* Si–H bond-breaking reaction of SiGe with HF in aqueous media (cluster model: Si(GeH₃)(SiH₃)(OH)–H), associative pathway, 3 additional explicit waters, etchant concentration 1 mol/L: r2SCAN-D4/SMD//B3LYP-D4 (remark: this method missed its lab check; the change with temperature is unreliable) log10 of the Eyring rate per bond in s⁻¹ (80 °C, 1 mol/L of etchant) 3.5
* rock salt AlN with Mg on 4.17% of the cation sites and Sn on 4.17% of the cation sites, stress-free, one quasi-random Al44Mg2Sn2N48 cell: DFT (PBEsol) (remark: not checked against measurements) lattice constant a 4.085 Å
* scission of Ir(CH₂CHCH₂)* into Ir(CH₂CCH₂)* and H* on the (011) face of IrSi terminated by Si (axes b < a < c): harmonic transition-state theory on r2SCAN+rVV10//rev-vdW-DF2 (remark: the same calculation in rev-vdW-DF2 missed its lab check on barriers; the barrier may be too low, as DFT didn't follow the whole path) log10 of the forward rate constant in s⁻¹ (200 °C) 0.4, log10 of the forward rate constant in s⁻¹ (300 °C) 2.5, log10 of the forward rate constant in s⁻¹ (400 °C) 4.0, log10 of the backward rate constant in s⁻¹ (300 °C, per site at unit coverages) 7.9
* InGaZnO₄ (amorphous, low density, 5.24 g/cm³), O atom (bonded to 1 Ga and 3 Zn; 3.41 Å from the defect) at an O vacancy (charge +2; the missing O was bonded to 1 In, 1 Ga and 1 Zn; nearest metals In at 2.3 Å, Zn at 2.4 Å, Ga at 2.8 Å, In at 3.1 Å and Ga at 3.4 Å): r2SCAN meta-GGA (remark: such values missed their lab check; a learned potential made the glass) quadrupole coupling C_Q of ¹⁷O 2.16 MHz, field-gradient asymmetry η 0.65
* amorphous mixed oxide of indium, gallium and zinc in the atomic proportions 5:1:3, O atom (bonded to 3 In and 1 Zn; 2.98 Å from the defect) at an O vacancy holding two H (charge 0; as two H on metals; the missing O was bonded to 2 In and 1 Zn; nearest metals In at 2.1 Å, In at 2.1 Å, Zn at 2.2 Å, In at 3.2 Å and Zn at 3.2 Å): LAK on r2SCAN geometries (remark: such values missed their lab check; a learned potential made the glass; the sign means little, as η is near 1) quadrupole coupling C_Q of ¹⁷O 1.99 MHz
* (101̄0) face of AlN with one F adsorbed on each topmost Al site and one H on each topmost N site, etch step *AlF + *NH + HF(g) → *AlF-F + *NH-H (HF splitting its H-F bond over AlF and NH), periodic slab with a lateral area of 0.93 nm²: r2SCAN+rVV10 (remark: not checked against measurements) adsorption energy before reaction (negative if bound) -0.57 eV, reaction energy (from the separated reactants to the product) 0.85 eV
* methylated a-SiO₂ (SiOCH model) with 2.8 Si-CH₃ and 1.4 OH per nm², tricarbonyl(cycloheptatriene)molybdenum adsorbed, lateral cell area: 1.45 nm²: rev-vdW-DF2//r2SCAN+rVV10 (remark: not checked against measurements; one patch of a glass that a learned potential made; the slab may have a lower form) molecular adsorption energy (negative if bound) -0.72 eV
* pair of neutral Ca and Pb atoms in vacuum, lowest-lying state found, classical elastic scattering, repulsive part of the interaction, vs. relative kinetic energy: scalar-relativistic CCSD(T) (remark: not checked against measurements) momentum-transfer cross section (at 100 eV) 5.09 Å², momentum-transfer cross section (at 300 eV) 3.05 Å², momentum-transfer cross section (at 1000 eV) 1.62 Å², momentum-transfer cross section (at 3000 eV) 0.841 Å²
* gaseous HfS2, name: hafnium disulfide: CCSD(T)//ωB97X-D3(BJ) (remark: not checked against measurements) vertical ionization energy 8.50 eV, adiabatic ionization energy 8.17 eV, vertical electron affinity 2.37 eV, adiabatic electron affinity 2.51 eV, anion vertical detachment energy 2.62 eV
* gas-phase reaction LaCp3 + HF → LaCp2F + CpH: PBE0-D3(BJ) (remark: not checked against measurements; the saddle lies below the separated products; the reactants first form a complex; the barrier from the reactants' complex may be much higher) activation enthalpy at 298 K (one step, from separated reactants) -22.1 kJ/mol, activation entropy at 298 K and 1 bar (one step, from separated reactants) -128 J/(mol K)
* 5-layer stack of BN in Ab Bc Ca Ac Ca stacking, registry given bottom first, anions in caps: DFT-LDA (remark: not checked against measurements) spacing between the facing atomic planes of layers 1 and 2 (from the bottom) 3.228 Å, spacing between the facing atomic planes of layers 2 and 3 (from the bottom) 3.234 Å, spacing between the facing atomic planes of layers 3 and 4 (from the bottom) 3.253 Å, spacing between the facing atomic planes of layers 4 and 5 (from the bottom) 3.247 Å
* LaMgSi2 (space group I41/amd), r2SCAN structure: HSE06 hybrid DFT product ρλ of resistivity and mean free path (constant mean free path, along a) 27.0 ×10⁻¹⁶ Ω m², product ρλ of resistivity and mean free path (constant mean free path, along c) 56.6 ×10⁻¹⁶ Ω m², product ρλ of resistivity and mean free path (constant mean free path, from the conductivity's mean over directions) 32.7 ×10⁻¹⁶ Ω m²